{"compound": "Ag₅In₂Sn", "space_group": "Pmmm, orthorhombic", "method": "DFT (r2SCAN)", "unit-cell parameter a [Å]": 4.220, "lattice parameter b [Å]": 4.294, "unit cell dimension c [Å]": 8.682}